| Compound | System | Functional | Remark | Result |
|---|---|---|---|---|
| elementary step CH₃NH₂* → CH₂NH₂* + H* on Si-terminated MoSi₂(101̄1) (hexagonal phase) | - | r2SCAN+rVV10//rev-vdW-DF2 | the same calculation in rev-vdW-DF2 missed its lab check | activation barrier from the adsorbed reactant 1.53 eV; energy of the transition state relative to the gas-phase reactant 0.09 eV |
| loss of one F atom from adsorbed RhF₃ to the Al/Rh-terminated RhAl(110) surface, leaving RhF₂* and F* | - | optB88-vdW//rev-vdW-DF2 | the same calculation in rev-vdW-DF2 missed its lab check | activation barrier from the adsorbed reactant 0.45 eV |
| loss of one H atom from adsorbed NH₃ to the Mo(110) surface, leaving NH₂* and H*, at a NH precoverage of 12.5 per nm² | slab area 1.12 × 10⁻¹⁴ cm² per cell | r2SCAN+rVV10//rev-vdW-DF2 | the same calculation in rev-vdW-DF2 missed its lab check on clean surfaces' barriers | activation barrier from the adsorbed reactant 1.09 eV; reverse activation barrier from the separately adsorbed products 1.59 eV; energy of the transition state relative to the gas-phase reactant 0.44 eV; energy of the transition state less that on the clean surface, both relative to the gas 0.87 eV |
| reaction CoO(iPr-amd)* → CoO* + iPr-amd* on Co(0001) | iPr-amd: N,N'-diisopropylacetamidinate | optB88-vdW//rev-vdW-DF2 | the same calculation in rev-vdW-DF2 missed its lab check | activation barrier from the adsorbed reactant 0.94 eV |
| decomposition of adsorbed SiH₃OC(CH₃)(CHC(CH₃)(O)) to adsorbed acetylacetonate and adsorbed SiH₃ on the silicon-terminated (111) surface of CoSi₂ | acac: acetylacetonate | rev-vdW-DF2 | this method missed its lab check; a lower, chelated state may have been missed | activation barrier from the adsorbed reactant 0.69 eV |
| CH₃NH₂* → CH₃NH* + H* on Rh(111) | - | rev-vdW-DF2 | this method missed its lab check | activation barrier from the adsorbed reactant 1.31 eV; energy of the transition state relative to the gas-phase reactant -0.04 eV |
| CH₃N(C)CH₂C(CH₂)O* → CH₃N(C)CH₂C(CH)O* + H* on Ni(111) | - | optB88-vdW//rev-vdW-DF2 | the same calculation in rev-vdW-DF2 missed its lab check | activation barrier from the adsorbed reactant 0.67 eV |
| CH₃C(C)C(CH)CH₃* → CH₃C(C)C(C)CH₃* + H* step on ruthenium/silicon-terminated CsCl-type RuSi(110) | - | r2SCAN+rVV10//rev-vdW-DF2 | the same calculation in rev-vdW-DF2 missed its lab check | activation barrier from the adsorbed reactant 0.40 eV |
| surface reaction CCHCHCHCC_ads → CCHCHCHC_ads + C_ads over Ru(0001) | - | rev-vdW-DF2 | this method missed its lab check | activation barrier from the adsorbed reactant 0.91 eV |
| CHC* → C2* + H* on Ir(111) | - | rev-vdW-DF2 | this method missed its lab check | activation barrier from the adsorbed reactant 1.44 eV |
| the reaction Ti(CH3)2* → Ti(CH2)(CH3)* + H* on Si-terminated C49-TiSi2(021) (axes a < c < b) | - | rev-vdW-DF2 | this method missed its lab check; a bond is so stretched that an adsorbate may be little more than its pieces; the barrier may be far too high, as the path may not begin at the reactant's lowest pose | activation barrier from the adsorbed reactant 0.69 eV |
| elementary step *Al(N(CH₃)₂)I → *Al(N(CH₃)₂) + *I on the Al termination of Al₃Ta(110) | - | r2SCAN+rVV10//rev-vdW-DF2 | the same calculation in rev-vdW-DF2 missed its lab check | activation barrier from the adsorbed reactant 0.84 eV |
| C2(ads) → 2 C(ads) on Cu(111) | - | rev-vdW-DF2 | this method missed its lab check; only an estimate, as no saddle converged; the top lies below the separated reactants or products | activation barrier from the adsorbed reactant 2.65 eV |
| loss of one H atom from adsorbed CH₃ to the Al/Co-terminated CoAl(110) surface, leaving CH₂* and H* | - | r2SCAN+rVV10//rev-vdW-DF2 | the same calculation in rev-vdW-DF2 missed its lab check; the slab's lower magnetic state isn't used | activation barrier from the adsorbed reactant 0.43 eV |
| reaction (Cp)* → cyclo[CCHCHCHCH]* + H* on N-terminated ε-TaN(10-11) | - | r2SCAN+rVV10//rev-vdW-DF2 | the same calculation in rev-vdW-DF2 missed its lab check | activation barrier from the adsorbed reactant 0.83 eV |
| loss of one H atom from adsorbed CH₃NH to the Al/Sc-terminated Al₃Sc(111) surface, leaving CH₃N* and H* | - | r2SCAN+rVV10//rev-vdW-DF2 | the same calculation in rev-vdW-DF2 missed its lab check | activation barrier from the adsorbed reactant 0.84 eV |